DFT results

We ran B2GP-PLYP-D3(BJ)//ωB97X-D3(BJ) on gas-phase negative ion formation via e⁻ + POCl2 → PCl2 + O⁻ (remark: not checked against measurements) and found that its thermochemical onset at 0 K is 3.41 eV. We ran r²SCAN on Cu on Al's site paired with one Al vacancy in Cu2Al3 in P-3m1 (remark: not checked against measurements; its lowest form is Cu vacancy plus 2 × Cu on Al's site; a lower path may exist) and found that its activation volume of migration along the c axis is 7.9 Å³, its attempt frequency ν* along the c axis (Vineyard) is 0.76 THz and its magnitude of the imaginary frequency at the saddle point along c is 2.6 THz.